First-principles data

Cl incorporated on an interfacial Ni lattice site in a commensurate NiAl(110)/Ru(0001) heterostructure, Γ = 1/0.93 atoms/nm², 8:15 interface supercell, twisted by 30°, Ru lattice strained -0.2% and -2.2% by DFT-PBEsol (remark: not checked against measurements; an idealized interface, with no sites tried inside the Ru) => solute binding energy at the most stable site relative to a substitutional site in bulk NiAl, negative if bound -1.68 eV
dissociation of adsorbed CHNH to adsorbed CNH and H on Sc/Si-terminated ScSi(010) (unit cell with c < a < b) by harmonic transition-state theory on r2SCAN+rVV10//rev-vdW-DF2 (remark: the same calculation in rev-vdW-DF2 missed its lab check on barriers) => log10(k1/s⁻¹), forward step, T = 200 °C 4.3, log10(k1/s⁻¹), forward step, T = 300 °C 5.8, log10(k1/s⁻¹), forward step, T = 400 °C 6.9, log10 of the site-normalized backward rate constant in s⁻¹ at unit coverages, 300 °C 5.0
isolated neutral Si–Lu diatomic system, lowest electronic state obtained, classical binary collision, repulsive part of the potential only, energy in the centre-of-mass frame by scalar-relativistic Hartree-Fock (remark: not checked against measurements) => diffusion cross section at 100 eV 4.00 Å², diffusion cross section at 300 eV 2.40 Å², diffusion cross section at 1000 eV 1.22 Å², diffusion cross section at 3000 eV 0.619 Å²
free-standing ZrO2 slab (parent phase: polar orthorhombic Pca21, orientation: (001), cation layers: 4), polarization along the c axis, (1×2) surface cell, 1 O²⁻ added to the positive side and 1 removed from the negative side per 53 Å² by HSE06 on r2SCAN+rVV10 geometries (remark: not checked against measurements; it may have no barrier to the lower form; only metastable; the k-mesh can miss a band edge) => E_vac − E_CBM(bulk) at the positive polar face 2.28 eV, electron affinity (EA) based on the bulk conduction band edge, on the face with negative polarisation charge 3.17 eV
gas-phase OH⁺ formation via e⁻ + Sn(OH)3 → Sn(OH)2 + OH⁺ + 2e⁻ by PBE0-D3(BJ)//ωB97X-D3(BJ) (remark: not checked against measurements) => thermochemical threshold at 0 K 14.73 eV
Si, substitutional Co (Co(Si)), in the q = -1 charge state by r2SCAN + T-matrix (remark: not checked against measurements; rough, as its electronic state depends on the k-points; its structure depends on the supercell's size) => resonance frequency for phonon scattering 2.4 THz
amorphous SiOₓ with x = 1.5 (modelled as Si44O66), reaction Si-Si + HF → Si-F + H-Si of one molecule with one Si-Si bond, at one 2.32 Å bond picked as typical, with the attacked Si bonded to 3 O and 1 Si, and the leaving Si to 2 O and 2 Si at angles of 97°, 109° and 130° to the bond by transition-state theory on r2SCAN+rVV10 (remark: not checked against measurements; the glass is a bond-switching model; other bonds change too; may be several orders of magnitude too high; the highest of 2 saddles; leaves out any barrier to the bond's final parting; a higher saddle may lie on the way; no tunnelling or back reaction) => common logarithm of the rate constant in s⁻¹ at T = 25 °C, given a molecule neighboring the bond -7.7, log10 of the reaction rate per bond in s⁻¹ at 25 °C, in equilibrium with the gas at 1 bar -13.9
the gas-phase ligand exchange Pt(acac)2 + AlH3 → PtH(acac) + AlH2(acac), acac: acetylacetonate by ωB97X-D3(BJ) => entropy of activation at 298 K and 1 bar (singlet pathway, from separated reactants) -144.0 J/(mol K), zero-point energy of the singlet transition state relative to the separated reactants 6.4 kJ mol⁻¹
free-standing HfO2 slab (parent phase: polar orthorhombic Pca21, orientation: (001), cation layers: 6), polar axis c, 1×2 cell, with 2 × (OH⁻ added on the positive face and H⁺ added on the negative face), doped with 1 Y for Hf and 1 interstitial H per 52 Å² cell, dopants in the outermost cation layer at the polarization's positive face by LDA on r2SCAN+rVV10 geometries (remark: the same calculation in r2SCAN+rVV10 missed its lab check; includes a lasting rearrangement of the host with the dopants in the middle) => segregation energy of Y dopants from mid-film sites (negative if energetically favourable) -1.112 eV per Y
orthorhombic Pca2_1 ZrO2 with La and Ge on 12.5% and 6.25% of the cation sites and compensating V_O on 3.12% of the O sites, 0 GPa, Zr26La4Ge2O62 quasirandom supercell, single configuration by r2SCAN+rVV10 (remark: the polar phase is strongly distorted; a more distorted form of the stress-free polar phase is lower) => crystallographic density 5.973 g/cm^3, effective phonon frequency of the polar modes 276 cm-1
elementary step H2O* + F* → HF* + OH* on Ir(211) by harmonic transition-state theory on rev-vdW-DF2 (remark: this method missed its lab check on barriers; the saddle is mainly another motion than the bond's breaking) => base-10 logarithm of the per-site forward rate constant in s⁻¹ at 200 °C and unit coverages 8.4, base-10 logarithm of the per-site forward rate constant in s⁻¹ at 300 °C and unit coverages 8.8, base-10 logarithm of the per-site forward rate constant in s⁻¹ at 400 °C and unit coverages 9.1, log10 of the site-normalized backward rate constant in s⁻¹ at unit coverages, 300 °C 9.5
amorphous In-Zn-O with In:Zn = 2:1, O atom (bonded to 3 In and 1 Zn; to 3 In without the defect; 3.58 Å from the defect) at an O vacancy (charge +2; the missing O was bonded to 3 In; nearest metals In at 2.2 Å, In at 2.2 Å, In at 2.8 Å, In at 3.3 Å and In at 3.6 Å) by LAK on r2SCAN geometries (remark: such values missed their lab check; a learned potential made the glass; includes a lasting rearrangement of the glass) => ¹⁷O quadrupole coupling constant (C_Q) -2.42 MHz
dried amorphous SiO2 substrate with exposed, strained silicon sites and 1.4 × 10¹⁴ free OH groups per cm², surface Si atom (bonded to 3 O, and to C of the adsorbate; 1.3 Å below the adsorbate-free surface's top heavy atom) beside reacted hexafluorobutadiene (inserted into a surface Si-O bond), coverage = 0.69/nm2 by HSE06 ΔSCF on r2SCAN+rVV10 geometries (remark: its lab check passed, but had no case like this; one small patch, and a learned potential made the glass; the surface is metastable, as it has a lower form; other products may be lower) => silicon 2p3/2 ionisation energy referred to the adsorbate-free surface's vacuum level after calibration against a single measured line 108.74 eV, Si 2p3/2 CLS relative to the substrate component -0.11 eV
bare TiN(100), reaction Mo(PhEt)2 → C16H19Mo* + H* (by C-H scission, on the surface's metal atoms; Mo(PhEt)2 = bis(ethylbenzene)molybdenum), 1.16 nm² cell by r2SCAN+rVV10 (remark: this method missed its lab check on barriers; crowded by its periodic images) => surface reaction barrier starting from the adsorbed state 1.19 eV
gas-phase ion-pair formation e⁻ + MeNHNH2 → NH2NHCH2⁺ + H⁻ + e⁻, parent molecule: methylhydrazine by PBE0-D3(BJ)//ωB97X-D3(BJ) (remark: not checked against measurements) => thermochemical threshold at 0 K 9.17 eV
phosphosilicate glass with one P to eight Si (modelled as Si32P4O74), one Cl2 molecule, at one cell's lowest site, centred 2.89 Å from the nearest atom of the undisturbed glass, closest contact Cl to O 3.06 Å by rev-vdW-DF2 on r2SCAN+rVV10 geometries (remark: not checked against measurements; the glass is a bond-switching model) => energy of solution from the gas phase (negative if energetically favourable) -0.32 eV
GaHI → GaI + H (gas phase) by r2SCAN-D4//ωB97X-D3(BJ) (remark: not checked against measurements) => 0 K bond dissociation energy 1.21 eV
gas-phase dissociation Ir(acac)(C2H4) → Ir(acac) + C2H4, acac: acetylacetonato by ωB97M-V//ωB97X-D3(BJ) (remark: not checked against measurements) => 0 K bond dissociation energy 2.47 eV
P substituting for Sc at the Σ5 (310)[001] symmetric tilt grain boundary in L12 Al3Sc, substituting on the most open Sc site, one solute atom per 1.06 nm² by DFT-r2SCAN (remark: not checked against measurements; the solute relaxes over 1 Å off that site) => bulk-to-segregation-site energy difference for the solute, substitutional in bulk Al3Sc as reference (negative = exothermic segregation) -0.83 eV
ZnS [F-43m], slip by 1/2[1-10] on the (111) plane, shuffle set by LDA on r2SCAN geometries (remark: not checked against measurements) => unstable stacking energy, atoms relaxed laterally as well as along the fault normal 867 mJ/m²
one Ir atom on free-standing monolayer 1T-PtSe2 with one Pt vacancy by RPBE on r2SCAN+rVV10 geometries (remark: the same calculation in r2SCAN+rVV10 missed its lab check; a much deeper state that heals the lattice may be missing; a lower state that displaces an atom of the sheet isn't counted) => maximum binding energy over all sites, relative to the free atom (positive = bound) 6.41 eV, energy at the most stable site relative to an adatom on the pristine sheet -3.26 eV
amorphous Ga-Zn-O with Ga:Zn = 1:1, Ga atom (bonded to 5 O; 3.24 Å from the defect) at interstitial H (charge -1; as a hydroxyl; nearest metals Ga at 2.4 Å, Zn at 2.4 Å, Zn at 2.7 Å, Zn at 3.1 Å and Zn at 3.2 Å) by LAK on r2SCAN geometries (remark: such values missed their lab check; a learned potential made the glass; metals trap two of the electrons, and in HSE06 such forms are almost never as stable as charge +1; includes a lasting rearrangement of the glass; the sign means little, as η is near 1) => ⁷¹Ga NMR quadrupolar coupling parameter C_Q -14.3 MHz
fluorinated m-HfO2(-111) with 18.3 F/nm², reaction Hf(NH3)* + 4 F* → Hf vacancy + HfF4(NH3)(g) at a top Hf atom (originally bonded to already come out onto the surface, 6.3 Å from its site, and has 6 F), after surface restructuring, in a cell of 1.31 nm² by ωB97M-V//r2SCAN+rVV10 (remark: not checked against measurements; the surface has many rebuilt forms, and lower ones may exist; the surface is metastable, as it has a lower form) => E_des of the etch product 3.43 eV
Ru substituting for Al at the Σ3 (112)[1-10] symmetric tilt grain boundary in CsCl-type RuAl, one antisite atom per 0.87 nm² by DFT-PBEsol (remark: not checked against measurements) => Rice-Wang change in work of separation per antisite atom, with the antisite atom at its most stable site on either fracture surface (negative = embrittling) 0.72 eV